Calculated properties

At the r²SCAN level, RuMnBaH6 (#43) shows a largest altermagnetic band splitting of 0.29 eV, an avg. altermagnetic splitting ΔE_avg of 0.064 eV and an energy of the lowest non-altermagnetic order relative to the lowest altermagnetic order of 1.1 meV per magnetic atom.
At the r2SCAN+U level, Fe2O5P (#15) shows a largest altermagnetic band splitting of 0.55 eV, an avg. altermagnetic splitting ΔE_avg of 0.192 eV and an energy of the lowest non-altermagnetic order relative to the lowest altermagnetic order of 27.6 meV per magnetic atom.
At the r2SCAN+U level, MnAgF3 (#62) shows a largest altermagnetic band splitting of 0.05 eV, an avg. altermagnetic splitting ΔE_avg of 0.007 eV and an energy of the lowest non-altermagnetic order relative to the lowest altermagnetic order of 3.7 meV per magnetic atom.
According to r²SCAN, OsLi3O4 (#43) has a largest altermagnetic band splitting of 0.46 eV, an avg. altermagnetic splitting ΔE_avg of 0.105 eV and an energy of the lowest non-altermagnetic order relative to the lowest altermagnetic order of 46.7 meV per magnetic atom.
At the r2SCAN+U level, FeClF2 (#141) shows a largest altermagnetic band splitting of 0.19 eV, an avg. altermagnetic splitting ΔE_avg of 0.023 eV and an energy of the lowest non-altermagnetic order relative to the lowest altermagnetic order of 17.0 meV per magnetic atom.
At the r2SCAN+U level, LiFeF4 (C2) shows a largest altermagnetic band splitting of 0.19 eV, an avg. altermagnetic splitting ΔE_avg of 0.036 eV and an energy of the lowest non-altermagnetic order relative to the lowest altermagnetic order of 6.5 meV per magnetic atom.
According to r2SCAN+U, NbMo2O6 (Pc) has a largest altermagnetic band splitting of 0.16 eV, an avg. altermagnetic splitting ΔE_avg of 0.031 eV and an energy of the lowest non-altermagnetic order relative to the lowest altermagnetic order of 6.0 meV per magnetic atom.
According to r²SCAN, Fe2GeSe5 (#5) has a largest altermagnetic band splitting of 0.38 eV, an avg. altermagnetic splitting ΔE_avg of 0.070 eV and an energy of the lowest non-altermagnetic order relative to the lowest altermagnetic order of 21.7 meV per magnetic atom.
According to r2SCAN+U, LiFeSe2O6 (#122) has a largest altermagnetic band splitting of 0.11 eV, an avg. altermagnetic splitting ΔE_avg of 0.014 eV and an energy of the lowest non-altermagnetic order relative to the lowest altermagnetic order of 3.1 meV per magnetic atom.
At the r2SCAN+U level, nickel selenate (#63) shows a largest altermagnetic band splitting of 0.14 eV, an avg. altermagnetic splitting ΔE_avg of 0.022 eV and an energy of the lowest non-altermagnetic order relative to the lowest altermagnetic order of 1.9 meV per magnetic atom.
According to r2SCAN+U, CrF3 (Pnma) has a largest altermagnetic band splitting of 0.07 eV, an avg. altermagnetic splitting ΔE_avg of 0.010 eV and an energy of the lowest non-altermagnetic order relative to the lowest altermagnetic order of 1.6 meV per magnetic atom.
At the r2SCAN+U level, MnClF (#31) shows a largest altermagnetic band splitting of 0.29 eV, an avg. altermagnetic splitting ΔE_avg of 0.060 eV and an energy of the lowest non-altermagnetic order relative to the lowest altermagnetic order of 4.0 meV per magnetic atom.
According to r2SCAN+U, iron(II) titanate (#9) has a largest altermagnetic band splitting of 0.07 eV, an avg. altermagnetic splitting ΔE_avg of 0.019 eV and an energy of the lowest non-altermagnetic order relative to the lowest altermagnetic order of 1.3 meV per magnetic atom.
According to r²SCAN, MoNaF4 (#109) has a largest altermagnetic band splitting of 0.07 eV, an avg. altermagnetic splitting ΔE_avg of 0.017 eV and an energy of the lowest non-altermagnetic order relative to the lowest altermagnetic order of 7.1 meV per magnetic atom.
According to r2SCAN+rVV10, α-manganese telluride has a largest altermagnetic band splitting of 1.18 eV, an avg. altermagnetic splitting ΔE_avg of 0.267 eV and an energy of the lowest non-altermagnetic order relative to the lowest altermagnetic order of 39.7 meV per magnetic atom.
At the r2SCAN+U level, MnO2 (I4/m) shows a largest altermagnetic band splitting of 0.30 eV, an avg. altermagnetic splitting ΔE_avg of 0.056 eV and an energy of the lowest non-altermagnetic order relative to the lowest altermagnetic order of 8.9 meV per magnetic atom.
At the r2SCAN+U level, calcite-type manganese carbonate shows a largest altermagnetic band splitting of 0.07 eV, an avg. altermagnetic splitting ΔE_avg of 0.014 eV and an energy of the lowest non-altermagnetic order relative to the lowest altermagnetic order of 3.5 meV per magnetic atom.
According to r2SCAN+U, NiBaO2 (#43) has a largest altermagnetic band splitting of 0.30 eV, an avg. altermagnetic splitting ΔE_avg of 0.061 eV and an energy of the lowest non-altermagnetic order relative to the lowest altermagnetic order of 2.4 meV per magnetic atom.
According to r2SCAN+U, V2SiO4 (Pnma) has a largest altermagnetic band splitting of 0.03 eV, an avg. altermagnetic splitting ΔE_avg of 0.002 eV and an energy of the lowest non-altermagnetic order relative to the lowest altermagnetic order of 0.2 meV per magnetic atom.
At the r²SCAN level, nickel hydroxide (#31) shows a largest altermagnetic band splitting of 0.39 eV, an avg. altermagnetic splitting ΔE_avg of 0.060 eV and an energy of the lowest non-altermagnetic order relative to the lowest altermagnetic order of 7.3 meV per magnetic atom.
At the r²SCAN level, CaTcO3 (Pnma) shows a largest altermagnetic band splitting of 0.20 eV, an avg. altermagnetic splitting ΔE_avg of 0.023 eV and an energy of the lowest non-altermagnetic order relative to the lowest altermagnetic order of 26.2 meV per magnetic atom.
At the r2SCAN+rVV10 level, KTiF3 (I4/mcm) shows a largest altermagnetic band splitting of 0.01 eV.
At the r2SCAN+U+rVV10 level, sodium manganese trichloride (#161) shows a largest altermagnetic band splitting of 0.11 eV and an energy of the lowest non-altermagnetic order relative to the lowest altermagnetic order of 8.4 meV per magnetic atom.
According to r2SCAN+U, sodium tetrafluoroferrate (#109) has a largest altermagnetic band splitting of 0.28 eV, an avg. altermagnetic splitting ΔE_avg of 0.046 eV and an energy of the lowest non-altermagnetic order relative to the lowest altermagnetic order of 18.4 meV per magnetic atom.